First-principles data

Within LAK with a full core hole on r2SCAN geometries, an O atom (neighbours Ga at 1.77 Å (which has 4 O), Zn at 1.91 Å (4 O), Zn at 1.94 Å (5 O)) in low-density amorphous InGaZnO4 (5.53 g/cm³) (defect-free, quenched sample 2, 1 eV broadening, energy scale calibrated to ZnO's measured peak) (remark: not checked against measurements; a learned potential made the glass) is found to have a maximum cross-section σ_max of the 1st of 2 O K-edge absorption peaks of 1.18 Mb and an O K-edge XANES peak height (absolute cross section, 2nd of 2 peaks) of 0.99 Mb.